First-principles data

Q: What does HSE06 give for three-coordinated O vacancy next to Nb and Sr dopants in HfO$_{2}$ (Δμ(O) = −1 eV)?
A: The thermal trap depth of the first electron is 2.49 eV, the optical trap depth of the first electron is 3.50 eV, the effective correlation energy U is 0.714 eV and the E$_{B}$ is 2.06 eV.